When Cu migration by the interstitial mechanism in TiB2 [P6/mmm] is calculated with optB86b-vdW on r²SCAN geometries (remark: not checked against measurements; may not be converged with the cell's size), the highest saddle-point energy along the Cu diffusion path relative to bulk Cu is 8.89 eV.